Simulation summary

PBEsol run on ZnNi2Ga intermetallic in #123 finished: D(E) averaged from about 0.2 eV below to about 0.2 eV above EF = 0.535 states/eV per atom, average band velocity magnitude at EF = 4.754 10⁵ m/s, G_VRH = 62.11 GPa, isotropic Young's modulus in the Voigt–Reuss–Hill (VRH) scheme = 166.7 GPa, C11 = 255.3 GPa, C12 = 107.8 GPa
r2SCAN+D4 run on InAsS4 in #82 finished: enthalpy of formation = -0.39 eV/atom